Compound  Space group  System  Functional  Crystal density [g cm⁻³]  N(EF) [per eV per atom]
orthorhombic InAu2Nd  Cmcm, #63  spin-restricted  PBE  11.44  0.54